Simulation summary

formula  symmetry  system  theory  result  measured
Si2N2O  #36  -1.2% uniaxial deformation along [100]  LDA  wavenumber of the lowest-lying optical phonon at the Brillouin zone centre (negative if imaginary) 174.1 cm^-1; direction-averaged optical dielectric constant 3.369; mean long-wavelength refractive index 1.836  unstrained Si2N2O (sinoite, Cmc21): refractive index = 1.855 (at 589 nm, greatest principal value)
AlGa3P3N  #160  -  GFN1-xTB (tight binding)  wavenumber of the lowest-lying optical phonon at the Brillouin zone centre (negative if imaginary) 90.16 cm^-1  -
Li2GeO3  Cmc21  +0.5% biaxial strain in the (010) plane  r²SCAN  wavenumber of the lowest-lying optical phonon at the Brillouin zone centre (negative if imaginary) 155.1 cm^-1  -
Co6SnGeC2  #123  -  PET-OMat-S (machine-learned potential)  wavenumber of the lowest-lying optical phonon at the Brillouin zone centre (negative if imaginary) -68.71 cm^-1  -